First-principles data

Task: estimate the r²SCAN+rVV10 result for a free-standing (010) slab of monoclinic (P21/c) HfO2 with 3 cation layers (no adsorbates) (remark: not checked against measurements; it may have no barrier to the lower form; only metastable).
Answer: effective coordination number in cation layer 1 (counted from the surface, mean of both faces) 4.7 and effective coordination number in cation layer 2 (counted from the surface, mean of both faces) 6.7